{"compound": "Zr3GeO8", "space_group": "P-43m", "method": "SCAN", "remark": "doubtful: it includes the strain energy of another functional's geometry", "energy of mixing from GeO2 and ZrO2 in the Pbcn structure [meV/atom]": -49.80}